{"formula": "isolated Cl⁰–Ni⁰ atom pair", "case": "for the lowest-energy unrestricted determinant found", "xc": "scalar-relativistic r2SCAN", "net number of unpaired spins (1.1 Å apart)": 1, "net number of unpaired spins (1.2 Å apart)": 1, "net number of unpaired spins (1.3 Å apart)": 1, "net number of unpaired spins (1.4 Å apart)": 1, "net number of unpaired spins (1.5 Å apart)": 1, "net number of unpaired spins (1.6 Å apart)": 1}
{"formula": "bare W(110)", "case": "reaction [C2H5S]* + Mo(CO)6 → [C2H5S]Mo(CO)5* + CO at a full inhibitor layer of ethanethiol (bound by EtSH → C2H5S* + ½ H2; 6.1 per nm²), less one molecule per cell,, 1.48 nm² cell", "xc": "optB88-vdW//r2SCAN+rVV10", "remark": "not checked against measurements; an unconfirmed saddle; other bonds change too", "transition-state energy (relative to the separated reactants) [eV]": 0.27, "activation barrier (from the adsorbed state) [eV]": 0.67}
{"formula": "decomposition of the BO adsorbate to B and O adatoms on silicon-terminated tetragonal MoSi2(112)", "xc": "rev-vdW-DF2", "remark": "this method missed its lab check; a lower path, on which other bonds change too, may exist", "activation barrier from the adsorbed reactant [eV]": 1.68}
{"formula": "Si0.5Ge0.5(100)-(2×1), with one H on each dimer atom", "case": "reaction Si-H* + GeH4 → Si-GeH3* + H2, 1.22 nm² cell", "xc": "HSE06-D3(BJ)//r2SCAN+rVV10", "remark": "not checked against measurements; one random arrangement of the alloy; other bonds change too", "reaction energy (from the separated reactants to the adsorbed products) [eV]": -0.46, "reaction energy (from the separated reactants to the separated products) [eV]": -0.42, "desorption energy of the gaseous product [eV]": 0.05}
{"formula": "gas-phase reaction Fe(vtms)(CO)4 → Fe(vtms)(CO)3 + CO", "case": "vtms: vinyltrimethylsilane", "xc": "a collision-limit estimate on r2SCAN-D4//PBE0-D3(BJ)", "remark": "not checked against measurements; a ground state's spin is unsure", "log10 of an upper bound on the high-pressure rate constant in s⁻¹ (200 °C)": 1.5, "log10 of an upper bound on the high-pressure rate constant in s⁻¹ (300 °C)": 4.3, "log10 of an upper bound on the high-pressure rate constant in s⁻¹ (400 °C)": 6.3}
{"formula": "gas-phase dissociation AlCl2(NSi2H6)⁺ → AlCl2 + NSi2H6⁺ (rearranged)", "xc": "ωB97M-V//ωB97X-D3(BJ)", "remark": "not checked against measurements", "dissociation energy at 0 K [eV]": 1.12}
{"formula": "MoCp(CO)2(NO) adsorbed on Mo(110)", "xc": "rev-vdW-DF2", "remark": "this method missed its lab check on binding energies; some starts fell apart, so it may be short-lived", "harmonic free energy of adsorption at 10 Pa (200 °C) [eV]": -4.55, "harmonic free energy of adsorption at 10 Pa (300 °C) [eV]": -4.21, "harmonic free energy of adsorption at 10 Pa (400 °C) [eV]": -3.87}
{"formula": "an isolated pair of neutral K and As atoms", "case": "lowest electronic state found, head-on collision, by centre-of-mass energy", "xc": "scalar-relativistic Hartree-Fock", "remark": "not checked against measurements", "distance of closest approach (at 1000 eV) [Å]": 0.528, "distance of closest approach (at 3000 eV) [Å]": 0.3561}